{"formula": "CrFe5Ir2N2", "sg": "I4/mmm", "xc": "DFT-r2SCAN", "remark": "doubtful: the cells may be in different spin or electronic states, so their differences needn't come from the stated change", "ω_max(Γ) of the simulation cell [cm⁻¹]": 657.1}
{"formula": "Ni2SnPb7", "sg": "C2", "xc": "PET-OMat-S (machine-learned potential)", "ω_max(Γ) of the simulation cell [cm⁻¹]": 164.6}
{"formula": "Ga3AlAsSbP2", "sg": "Pmm2", "xc": "DFT-r2SCAN", "ω_max(Γ) of the simulation cell [cm⁻¹]": 403.4, "mixing energy relative to Ga3AlAsSb3 and Ga3AlAsP3 in the Pmm2 structure [meV atom⁻¹]": 29.98}
{"formula": "BP", "sg": "P63/mmc", "xc": "vdW-DF3-opt1", "ω_max(Γ) of the simulation cell [cm⁻¹]": 952.7}